Computed values

Ta3W2Al6 [Cmmm] was studied in DFT (PBEsol), where its volume equals 15.7 Å³/atom. Ru4IrPtNi2Al8 [Fmm2] was studied in mBEEF, where its volume equals 12.8 Å³/atom. Within Stillinger-Weber (force field), ordered HgSe0.5Te0.5 [P3m1] is found to have a volume of 30.8 Å³/atom. Within r2SCAN+D3(BJ)-ATM, HgAlSCl [P3m1] (remark: doubtful: it relaxed to a cell whose proportions differ from the given one's by over 8%) is found to have a volume of 26.1 Å³/atom. Within PET-OMAD-S+D3(BJ) (machine-learned potential), Hf3PtSe8 [C2/m] is found to have a volume of 21.9 Å³/atom. Within optPBE-vdW, Nb2Pt [C2/m] is found to have a volume of 17.2 Å³/atom. Within DFT (PBEsol), Ag2Bi2ZrO4Se2 [I4/mmm] is found to have a volume of 16.2 Å³/atom. Within DFT-LDA, In2Ga2TeSe2S [Pm] is found to have a volume of 26.8 Å³/atom.